Q: What does GGA-PBEsol give for TiAu4 (space group I4/m) (+2% biaxial strain in the (001) plane) (remark: doubtful: the average over energy may be far from the value at the Fermi level itself, and can even change the other way)?
A: The density of states within about 0.2 eV of the Fermi level is 0.534 states/eV per atom.

Q: What does optB88-vdW give for cubic Pt3Al (-2% biaxial strain in the (111) plane)?
A: The density of states within about 0.2 eV of the Fermi level is 0.684 states/eV per atom, the mean Fermi velocity is 3.861 10⁵ m/s, the energy relative to the unstrained cell is 16.16 meV/atom and the mean in-plane stress, positive in tension is -8.979 GPa.

Q: What does TM give for CrSi (space group P212121)?
A: The density of states within about 0.2 eV of the Fermi level is 1.031 states/eV per atom.

Task: estimate the optB88-vdW result for Cr3Si-type Ti3Pt (+0.75% shear strain between [110] and [001]).
Answer: density of states within about 0.2 eV of the Fermi level 1.302 states/eV per atom

Q: What does HSE06 hybrid DFT give for CuIr7 (space group Fm-3m) (-1% biaxial strain in the (001) plane)?
A: The density of states within about 0.2 eV of the Fermi level is 0.694 states/eV per atom, the energy relative to the unstrained cell is 5.502 meV/atom and the mean in-plane stress, positive in tension is -6.337 GPa.

Task: estimate the r2SCAN meta-GGA result for Mg3Y4Co2 (space group P2/m) (+1.5% uniaxial strain along [100], other dimensions held).
Answer: density of states within about 0.2 eV of the Fermi level 0.779 states/eV per atom, energy relative to the unstrained cell 0.956 meV/atom and uniaxial stress, positive in tension 0.918 GPa

Q: What does r2SCAN meta-GGA give for Ti6GeSb (space group Pm-3)?
A: The density of states within about 0.2 eV of the Fermi level is 1.480 states/eV per atom.

Task: estimate the DFT-LDA result for Y2CoWO6 (space group R-3) (no spin).
Answer: density of states within about 0.2 eV of the Fermi level 0.735 states/eV per atom

Q: What does vdW-DF3-opt1 give for CuIn5 (space group P4/mmm) (-4.5% biaxial strain in the (100) plane)?
A: The density of states within about 0.2 eV of the Fermi level is 0.414 states/eV per atom and the mean in-plane stress, positive in tension is -2.535 GPa.

Q: What does HISS give for ScNb2Al4 (space group I4/mmm) (on the lattice of LuNb2Al4)?
A: The density of states within about 0.2 eV of the Fermi level is 0.252 states/eV per atom.

Q: What does DFT-LDA give for ReGe (space group P213)?
A: The density of states within about 0.2 eV of the Fermi level is 0.710 states/eV per atom.

Task: estimate the GGA-PBEsol result for Mo3GeSi5 (space group I4mm) (+2% biaxial strain in the (110) plane, other dimensions held).
Answer: density of states within about 0.2 eV of the Fermi level 0.114 states/eV per atom, energy relative to the unstrained cell 17.72 meV/atom and mean in-plane stress, positive in tension 10.01 GPa

Task: estimate the r2SCAN meta-GGA result for BS (space group P63/mmc).
Answer: density of states within about 0.2 eV of the Fermi level 0.172 states/eV per atom and mean Fermi velocity 11.10 10⁵ m/s

Q: What does DFT-LDA give for hexagonal W2N3 (+3.6% uniaxial strain along [0001])?
A: The density of states within about 0.2 eV of the Fermi level is 0.424 states/eV per atom.

Task: estimate the r2SCAN meta-GGA result for LaTiPt2Ge2 (space group P-3m1).
Answer: density of states within about 0.2 eV of the Fermi level 0.606 states/eV per atom

Task: estimate the r2SCAN meta-GGA result for RbDyO2 (space group R-3m) (remark: doubtful: the average over energy may be far from the value at the Fermi level itself, and can even change the other way).
Answer: density of states within about 0.2 eV of the Fermi level 1.076 states/eV per atom

Q: What does BEEF-vdW give for Zr2Nb2Ge3 (space group C2/m) (+2.25% biaxial strain in the (001) plane, other dimensions held)?
A: The density of states within about 0.2 eV of the Fermi level is 0.463 states/eV per atom.

Task: estimate the WC result for SnGePb4 (space group Cm) (-1% uniaxial strain along [010]).
Answer: density of states within about 0.2 eV of the Fermi level 0.224 states/eV per atom

Task: estimate the r2SCAN meta-GGA result for Al4SbSe3 (space group I4/mmm).
Answer: density of states within about 0.2 eV of the Fermi level 0.345 states/eV per atom

Q: What does GGA-PBEsol give for Mg4CuPdGe2 (space group P-6m2) (+2% uniaxial strain along [1-100], other dimensions held)?
A: The density of states within about 0.2 eV of the Fermi level is 0.360 states/eV per atom, the energy relative to the unstrained cell is 2.273 meV/atom and the uniaxial stress, positive in tension is 2.240 GPa.

Q: What does DFT-LDA give for TiMoS2Se2 (space group P3m1) (-1.5% uniaxial strain along [11-20])?
A: The density of states within about 0.2 eV of the Fermi level is 0.271 states/eV per atom, the energy relative to the unstrained cell is 2.075 meV/atom and the uniaxial stress, positive in tension is -2.394 GPa.

Q: What does GGA-PBEsol give for Pd7Al (space group I4/mmm) (+1.6% biaxial strain in the (001) plane, other dimensions held)?
A: The density of states within about 0.2 eV of the Fermi level is 1.175 states/eV per atom and the mean in-plane stress, positive in tension is 6.077 GPa.

Q: What does r2SCAN+SOC give for Zr4Pd5In (space group P4/mmm)?
A: The density of states within about 0.2 eV of the Fermi level is 0.912 states/eV per atom.

Task: estimate the DFT-LDA result for Ni2Se3 (space group R-3).
Answer: density of states within about 0.2 eV of the Fermi level 0.557 states/eV per atom